Calculated properties

Q: What does r2SCAN give for NiPd3 [Cmcm]?
A: The main component V_zz of the EFG tensor at Ni is 3.51 ×10²¹ V/m², the EFG asymmetry parameter η at the Ni site is 0.44, the abs(C_Q) for Ni is 13.7 MHz and the highest nuclear quadrupole resonance frequency of nickel is 7.09 MHz.

Task: estimate the r2SCAN result for Nb2Ni2Au [P4/mbm].
Answer: main component V_zz of the EFG tensor at Au 22.1 ×10²¹ V/m², EFG asymmetry parameter η at the Au site 0.00, abs(C_Q) for Au 292 MHz and highest nuclear quadrupole resonance frequency of gold 146 MHz

Q: What does r2SCAN give for BaSrCa2Cu [P4/mmm]?
A: The main component V_zz of the EFG tensor at Cu is 0.97 ×10²¹ V/m², the EFG asymmetry parameter η at the Cu site is 0.00, the abs(C_Q) for Cu is 5.16 MHz and the highest nuclear quadrupole resonance frequency of copper is 2.58 MHz.

Q: What does r2SCAN give for ScPt2Ga [P6_3/mmc]?
A: The main component V_zz of the EFG tensor at Pt is -18.0 ×10²¹ V/m² and the EFG asymmetry parameter η at the Pt site is 0.00.

Q: What does r2SCAN give for Ba2AuAl6Si4 [R-3m]?
A: The main component V_zz of the EFG tensor at Au is -5.92 ×10²¹ V/m² and the EFG asymmetry parameter η at the Au site is 0.00.

Q: What does r2SCAN+rVV10 give for Hg3HfO2F6 [R-3m]?
A: The main component V_zz of the EFG tensor at Hg is -46.0 ×10²¹ V/m², the EFG asymmetry parameter η at the Hg site is 0.13, the abs(C_Q) for Hg is 430 MHz, the highest nuclear quadrupole resonance frequency of mercury is 216 MHz and the main component V_zz of the EFG tensor at Hf is -3.26 ×10²¹ V/m².

Q: What does r2SCAN give for Y5Cu2Au [I4/mcm]?
A: The main component V_zz of the EFG tensor at Au is -4.67 ×10²¹ V/m² and the EFG asymmetry parameter η at the Au site is 0.00.

Q: What does r2SCAN give for ZrIrGa4 [Cmcm]?
A: The main component V_zz of the EFG tensor at Ir is 14.7 ×10²¹ V/m² and the EFG asymmetry parameter η at the Ir site is 0.13.

Q: What does r2SCAN give for Sc3AuSi3 [Pnma]?
A: The main component V_zz of the EFG tensor at Au is 6.00 ×10²¹ V/m², the EFG asymmetry parameter η at the Au site is 0.37, the abs(C_Q) for Au is 79.4 MHz and the highest nuclear quadrupole resonance frequency of gold is 40.6 MHz.

Task: estimate the r2SCAN result for LiBa4AuO6 [Cmcm].
Answer: main component V_zz of the EFG tensor at Au 30.9 ×10²¹ V/m² and EFG asymmetry parameter η at the Au site 0.35

Task: estimate the r2SCAN result for TiPtAu [P4/nmm].
Answer: main component V_zz of the EFG tensor at Pt -17.2 ×10²¹ V/m² and EFG asymmetry parameter η at the Pt site 0.00

Task: estimate the r2SCAN result for AuNpN [P4/nmm].
Answer: main component V_zz of the EFG tensor at Au 14.7 ×10²¹ V/m², EFG asymmetry parameter η at the Au site 0.00, abs(C_Q) for Au 194 MHz and highest nuclear quadrupole resonance frequency of gold 96.9 MHz

Q: What does r2SCAN give for La3OsO7 [Cmcm]?
A: The main component V_zz of the EFG tensor at Os is 18.6 ×10²¹ V/m², the EFG asymmetry parameter η at the Os site is 0.12, the abs(C_Q) for Os is 386 MHz and the highest nuclear quadrupole resonance frequency of osmium is 193 MHz.

Q: What does r2SCAN+rVV10 give for K6Au2I3Cl [C2/m]?
A: The main component V_zz of the EFG tensor at Au is -3.06 ×10²¹ V/m², the EFG asymmetry parameter η at the Au site is 0.06, the abs(C_Q) for Au is 40.4 MHz and the highest nuclear quadrupole resonance frequency of gold is 20.2 MHz.

Q: What does r2SCAN+U give for CoP2O7 [P-1]?
A: The main component V_zz of the EFG tensor at Co is 12.6 ×10²¹ V/m², the EFG asymmetry parameter η at the Co site is 0.01, the abs(C_Q) for Co is 128 MHz and the highest nuclear quadrupole resonance frequency of cobalt is 27.5 MHz.

Task: estimate the r2SCAN result for OsSbTe [P2_1/c].
Answer: main component V_zz of the EFG tensor at Os -13.5 ×10²¹ V/m², EFG asymmetry parameter η at the Os site 0.47, abs(C_Q) for Os 281 MHz and highest nuclear quadrupole resonance frequency of osmium 146 MHz